harmonic transition-state theory on optB88-vdW//rev-vdW-DF2 run on reaction H2* → 2 H* on Ru(0001) precovered with 2.9 tmm per nm², 1.02 nm² cell, tmm: trimethylenemethane (remark: the same calculation in rev-vdW-DF2 missed its lab check on clean surfaces' barriers) finished: log10 of the backward rate constant in s⁻¹ (300 °C, per site at unit coverages) = 8.3, log10 of the reaction probability per collision from the gas (300 °C, if the layer doesn't block it) = -0.7
optB88-vdW//rev-vdW-DF2 run on the reaction Rh(acac)(CO)2* → Rh(acac)(CO)* + CO* on Rh(111) precovered with 5.1 H per nm², 1.57 nm² cell, acac: acetylacetonate (remark: the same calculation in rev-vdW-DF2 missed its lab check on clean surfaces' barriers) finished: activation barrier from the adsorbed reactant = 0.29 eV, energy of the transition state relative to the gas-phase reactant = -2.92 eV, energy of the transition state less that on the clean surface, both relative to the gas = 0.10 eV
B2GP-PLYP-D3(BJ)//ωB97X-D3(BJ) run on gas-phase DEA channel SiH2(OSiH3) + e⁻ → SiH2⁻ + SiH3O (remark: not checked against measurements) finished: thermochemical threshold energy at 0 K = 3.59 eV
r2SCAN + transition-state theory with a kT/h prefactor run on N DB with two Si back bonds near the Si3N4/(001) Si interface, 1.6 Å into the amorphous Si3N4 from interface 1, total charge 0, reaction: N-H → bare N + H on a nearby anion (remark: one path at one site in one model; not checked against measurements) finished: log10 of the zero-point-corrected forward rate per second (at 125 °C) = -2.5, log10 of the zero-point-corrected forward rate per second (at 400 °C) = 4.0
r2SCAN+rVV10 run on Si0.5Ge0.5(100), with OH on each dimer's Si and H on its Ge, on alternate sides of the row, reaction O-H* + HfCl4 → O-HfCl3* + HCl (first ligand exchange), surface supercell of 1.22 nm² (remark: this method missed its lab check on barriers; one random arrangement of the alloy) finished: activation barrier (from the adsorbed state) = 0.74 eV, transition-state energy (relative to the separated reactants) = -0.45 eV, reverse barrier (from the adsorbed products) = 0.38 eV, overall barrier (largest rise from any state to a later one, desorption included) = 0.81 eV
binary-encounter-Bethe (BEB) theory on Hartree-Fock orbitals with an ωB97M-V threshold run on gaseous Te(iPr)Cl, name: chloro(isopropyl)tellurium (remark: not checked against measurements) finished: peak total electron-impact ionization cross section = 16.1 Å², electron energy at the peak of the ionization cross section = 66 eV
ωB97X-D3(BJ) run on gaseous SiClBr2I⁻, doublet, anion of: dibromochloroiodosilane finished: largest Br-Si-Cl angle = 103 degrees, smallest Br-Si-I angle = 100 degrees, largest Br-Si-I angle = 149 degrees, Cl-Si-I angle = 99 degrees
harmonic transition-state theory on RPBE//rev-vdW-DF2 run on conversion of adsorbed N2H4 and adsorbed fluorine into adsorbed NH2NH and adsorbed HF on N/Ti-terminated TiN(100) (remark: freeing the products takes more than this barrier; only an estimate, as no saddle converged; a reactant or product has no intact minimum) finished: log10 of the forward rate constant in s⁻¹ (200 °C, per site at unit coverages) = 0.8, log10 of the forward rate constant in s⁻¹ (300 °C, per site at unit coverages) = 3.0, log10 of the forward rate constant in s⁻¹ (400 °C, per site at unit coverages) = 4.6
r2SCAN+rVV10 run on a 5-atom Cu cluster on β-Si3N4(10-10) with 4.5 NH2 and 4.5 NH per nm², unreacted with the surface (remark: this method missed its lab check) finished: energy of the heaped or upright form less the flat-lying form = -0.15 eV
DFT (r2SCAN) run on amorphous InGaZnO4 generated with a cooling rate of 270 K/ps, In atom (bonded to 6 O; 3.03 Å from the defect) at an O vacancy holding two H (charge 0; as two H on metals; the missing O was bonded to 1 In, 1 Ga and 2 Zn; nearest metals Ga at 1.8 Å, Zn at 2.0 Å, In at 2.2 Å, Zn at 2.3 Å and In at 3.6 Å) (remark: not checked against measurements; a learned potential made the glass; with the core hole its sign may differ) finished: initial-state In 1s binding-energy shift (relative to its element's mean in the defect-free film) = 0.52 eV, initial-state In 1s binding-energy shift (relative to the same atom without the defect) = 0.02 eV
DFT (r2SCAN) run on cubic boron nitride, substitutional oxygen impurity at the nitrogen site, total magnetic moment 1 μB for q = 0 and 0 μB for q = -1 (remark: one charge is never the lowest (negative U); such values missed their lab check) finished: emission width at 0 K (hole capture at charge -1) = 0.83 eV
HSE06 on r2SCAN+rVV10 geometries run on wz-Al0.67Sc0.33N containing compensating V_cation (2.08% of cation sites) and V_N (2.08% of N sites), unstressed, one Al31Sc16N47 SQS, +P to −P along the lowest unconstrained path located, 48 f.u. switched (remark: not checked against measurements) finished: switching barrier = 42.1 meV per formula unit
LAK on r2SCAN geometries run on a-InGaZnO (In:Ga:Zn = 1:3:6), Zn atom (bonded to 5 O; 3.83 Å from the defect) at an O vacancy holding one H (charge +1; as H on metal; the missing O was bonded to 2 Ga and 2 Zn; nearest metals Ga at 1.9 Å, Zn at 2.1 Å, Zn at 2.5 Å, Ga at 3.0 Å and Zn at 3.1 Å) (remark: such values missed their lab check; a learned potential made the glass) finished: quadrupole coupling C_Q of ⁶⁷Zn = -24.9 MHz
r2SCAN + T-matrix and Boltzmann transport run on wurtzite ZnO [P63mc], H on O's site, charge +1, no free-carrier scattering, 1e20 defects/cm³ (remark: this method missed its lab check on dopants that give free carriers; rough, as an atom is too loosely held to be harmonic) finished: mean phonon-defect scattering rate from the mass change alone (1.5 THz) = 0.039 ns⁻¹, mean phonon-defect scattering rate from the mass change alone (2 THz) = 0.11 ns⁻¹, mean phonon-defect scattering rate from the mass change alone (3 THz) = 0.90 ns⁻¹, mean phonon-defect scattering rate from the mass change alone (4 THz) = 0.95 ns⁻¹
rev-vdW-DF2 run on surface-bound SiHBr3 on silicon-terminated C54-TiSi2(111) (remark: some starts fell apart, so it may be short-lived) finished: Br-Si bond length within the adsorbate = 2.22 Å, Si-H bond length within the adsorbate = 1.48 Å
scalar-relativistic LDA run on an isolated pair of neutral N and Cu atoms, lowest electronic state found, spin-unrestricted (remark: unlike r2SCAN's) finished: net number of unpaired spins (0.4 Å apart) = 0.00